A single bromine impurity atom in HfZr4N6 (space group Cmcm, orthorhombic) was studied in r2SCAN, where its heat of solution of Br on N's site equals 1.53 eV, its heat of solution of Br on N's site at saturation equals 3.35 eV and its change of volume by one atom of Br on N's site equals 16.0 Å³.

Within r2SCAN, a dilute Br solute in MgTi5N6 (space group C2/m) is found to have a heat of solution of Br on N's site of 3.71 eV, a heat of solution of Br on N's site at saturation of 6.29 eV and a change of volume by one atom of Br on N's site of 16.7 Å³.